First-principles data

Formula	Symmetry	Case	Theory	Remark	Result
h-BN	P63/mmc	B on N's site next to N on B's site, at the measured lattice, charge -1, spin 1/2, about C1 symmetry, nucleus: B with 3 N at 1.38 to 1.45 Å, 2.49 Å from the atom with the most spin	r2SCAN on HSE06 geometries	this charge is never the stable one	¹¹B quadrupolar coupling constant C_Q 3.65 MHz; net spin within the atom's Voronoi cell 0.037 electrons
rocksalt MgO	-	nearest-neighbor Sc_Mg–B_Mg pair, charge +1, spin 1/2, about Cs symmetry, nucleus: B with 3 O at 1.53 to 1.54 Å and 3 Mg at 2.53 Å, part of the defect and with the most spin	HSE06	-	¹¹B quadrupolar coupling constant C_Q -1.43 MHz; asymmetry parameter η 0.09; net spin within the atom's Voronoi cell 0.659 electrons; PAW-sphere s spin population of the atom 0.127 electrons; p-projected spin magnetization within the atom's PAW sphere 0.275 electrons
4H-SiC	P63mc	B on Si's site next to interstitial F, 4H polytype, charge -1, spin 1/2, on the quasi-cubic site of Si, about C1 symmetry, nucleus: B with 1 F at 1.39 Å and 3 C at 1.71 to 1.72 Å, part of the defect, 3.22 Å from the atom with the most spin	r2SCAN on HSE06 geometries	this charge is never the stable one	¹¹B quadrupolar coupling constant C_Q 1.34 MHz; net spin within the atom's Voronoi cell 0.015 electrons